| crystal | system | theory | remark | binding energy to a neighbouring Zr vacancy (positive if they attract) [eV] | barrier to hop into a neighbouring Zr vacancy [eV] |
|---|---|---|---|---|---|
| Zr-site In in amorphous Ni₅₀Zr₅₀ | averaged over sites | RPBE on r²SCAN geometries | not checked against measurements; a learned potential made the glass; only 2 sites gave a value; sites were chosen for an easy hop of the host's atom | 0.04 | 0.23 |